Computed values

crystal	space group	case	theory	remark	result
Cs4MgAs2Cl12	R-3m	(10-10) plane strained biaxially by -0.5%	MACE-MPA-0 (machine-learned potential)	-	energy difference ΔE with respect to the unstrained lattice 0.137 meV/atom; average in-plane stress (tensile positive) -0.138 GPa
2H-carborundum	P63mc	(0001) in-plane biaxial strain of +2%, no out-of-plane cell relaxation	Tersoff (force field)	-	energy difference ΔE with respect to the unstrained lattice 15.03 meV/atom; average in-plane stress (tensile positive) 11.13 GPa
Nb3AsP2	C2	(001) plane strained biaxially by +1.6%	PET-OMAD-S (machine-learned potential)	-	energy difference ΔE with respect to the unstrained lattice 9.199 meV/atom; average in-plane stress (tensile positive) 5.517 GPa
MgZn2O3	P-3m1	(0001) plane strained biaxially by +1.5%	PBE	-	energy difference ΔE with respect to the unstrained lattice 4.371 meV/atom; average in-plane stress (tensile positive) 4.577 GPa
Pb2ZrTiO6	I4mm	-1.6% biaxial strain in the (001) plane	r2SCAN	-	energy difference ΔE with respect to the unstrained lattice 4.311 meV/atom
BAl3As4	Amm2	(100) plane strained biaxially by -1.5%	GFN1-xTB (tight binding)	-	energy difference ΔE with respect to the unstrained lattice 4.146 meV/atom; average in-plane stress (tensile positive) -2.261 GPa
hafnium(IV) oxide (HfO2)	Pca21	(010) plane strained biaxially by +2.4%	PBEsol	-	energy difference ΔE with respect to the unstrained lattice 14.97 meV/atom; average in-plane stress (tensile positive) 8.920 GPa
MgSnO2	Imma	+0.5% uniaxial deformation along [010]	LDA	-	energy difference ΔE with respect to the unstrained lattice 0.272 meV/atom; applied uniaxial stress (σ > 0 for tension) 1.074 GPa
WMoO6	Amm2	+1% biaxial strain in the (001) plane	PBE	-	energy difference ΔE with respect to the unstrained lattice 2.383 meV/atom; average in-plane stress (tensile positive) 2.646 GPa
HgCdSe2	P3m1	sheared by +4.5% between the [1-100] and [0001] axes	PBEsol	-	energy difference ΔE with respect to the unstrained lattice 2.104 meV/atom; shear stress 0.524 GPa
GaIn2BP4	Pm	sheared by +4.5% between the [010] and [001] axes	PET-OMat-S+D3(BJ) (machine-learned potential)	-	energy difference ΔE with respect to the unstrained lattice 3.981 meV/atom; shear stress 1.408 GPa
CdZn3O4	P3m1	+1.5% uniaxial strain along [0001]	PET-OMAD-S+D3(BJ) (machine-learned potential)	-	energy difference ΔE with respect to the unstrained lattice 1.205 meV/atom; applied uniaxial stress (σ > 0 for tension) 2.129 GPa
SnGe4S2Se3	R3m	(10-10) plane strained biaxially by -1%	PBE	-	energy difference ΔE with respect to the unstrained lattice 0.883 meV/atom; average in-plane stress (tensile positive) -0.561 GPa
CoNiAl2	P21	-3% [100] uniaxial strain, lateral dimensions fixed	EAM (force field)	-	energy difference ΔE with respect to the unstrained lattice 9.758 meV/atom; applied uniaxial stress (σ > 0 for tension) -10.02 GPa
aluminum orthoarsenate (AlAsO4)	P3121	+1.6% uniaxial deformation along [0001]	PET-OMat-S (machine-learned potential)	-	energy difference ΔE with respect to the unstrained lattice 0.875 meV/atom; applied uniaxial stress (σ > 0 for tension) 1.172 GPa
LiNiP2O7	C2	+0.8% biaxial strain in the (100) plane	SevenNet-0 (machine-learned potential)	-	energy difference ΔE with respect to the unstrained lattice 0.520 meV/atom; average in-plane stress (tensile positive) 0.954 GPa
hexagonal Li3P	P63/mmc	+2% biaxial strain in the (0001) plane	PBEsol	-	energy difference ΔE with respect to the unstrained lattice 4.191 meV/atom; average in-plane stress (tensile positive) 2.235 GPa
hexagonal WSi2	P6222	+0.8% biaxial strain in the (0001) plane	SevenNet-l3i5 (machine-learned potential)	-	energy difference ΔE with respect to the unstrained lattice 1.186 meV/atom; average in-plane stress (tensile positive) 1.647 GPa
α-trigermanium tetranitride	-	(0001) in-plane biaxial strain of -2.4%, no out-of-plane cell relaxation	r2SCAN	-	energy difference ΔE with respect to the unstrained lattice 20.58 meV/atom; average in-plane stress (tensile positive) -11.52 GPa
Y4Pd4AlBi	P4/m	+3% uniaxial deformation along [100]	PW91	doubtful	energy difference ΔE with respect to the unstrained lattice 4.988 meV/atom
NiAu	C2/m	-3% biaxial strain in the (100) plane	EAM (force field)	-	energy difference ΔE with respect to the unstrained lattice 21.18 meV/atom; average in-plane stress (tensile positive) -8.596 GPa
BaSr2Cl6	P-6	(0001) plane strained biaxially by -3%	PBEsol	-	energy difference ΔE with respect to the unstrained lattice 11.69 meV/atom; average in-plane stress (tensile positive) -2.461 GPa
tungsten(IV) sulfide (WS2)	-	2D slab, both in-plane lattice constants changed by +1.2%	PET-OMat-S (machine-learned potential)	-	energy difference ΔE with respect to the unstrained lattice 4.312 meV/atom; avg. in-plane σ2D (tension > 0) 1.927 N/m
PbSb2O6-type CaSb2O6	P-31m	+2.4% biaxial strain in the (10-10) plane	CHGNet 0.3.0 (machine-learned potential)	-	energy difference ΔE with respect to the unstrained lattice 6.207 meV/atom; average in-plane stress (tensile positive) 2.900 GPa
zinc-blende indium monoantimonide	-	-1% uniaxial deformation along [110]	MACE-MPA-0 (machine-learned potential)	-	energy difference ΔE with respect to the unstrained lattice 0.532 meV/atom; applied uniaxial stress (σ > 0 for tension) -0.476 GPa
Co3Al5	Pm	(001) in-plane biaxial strain of +2%, no out-of-plane cell relaxation	PBEsol	doubtful	energy difference ΔE with respect to the unstrained lattice 10.77 meV/atom
In2GaSb3	Cc	(010) plane strained biaxially by -1%	PBE	-	energy difference ΔE with respect to the unstrained lattice 1.685 meV/atom; average in-plane stress (tensile positive) -0.795 GPa
SnPbGeSi	Pmm2	(001) plane strained biaxially by +3%	PET-OMAD-S (machine-learned potential)	-	energy difference ΔE with respect to the unstrained lattice 9.250 meV/atom; average in-plane stress (tensile positive) 1.667 GPa
Zn8S7Se	P3m1	-1.5% biaxial strain in the (0001) plane	Stillinger-Weber (force field)	-	energy difference ΔE with respect to the unstrained lattice 3.402 meV/atom; average in-plane stress (tensile positive) -1.913 GPa
caesium copper trichloride (CsCuCl3)	C2221	(001) plane strained biaxially by +0.5%	BLYP+D3	-	energy difference ΔE with respect to the unstrained lattice 0.217 meV/atom; average in-plane stress (tensile positive) 0.237 GPa
InAl2N3	P3m1	(0001) plane strained biaxially by -4.5%	PET-OMat-S (machine-learned potential)	-	energy difference ΔE with respect to the unstrained lattice 61.62 meV/atom; average in-plane stress (tensile positive) -18.99 GPa
Si2GeSn	P3m1	-0.75% uniaxial deformation along [1-100]	GFN1-xTB (tight binding)	-	energy difference ΔE with respect to the unstrained lattice 0.397 meV/atom; applied uniaxial stress (σ > 0 for tension) -0.669 GPa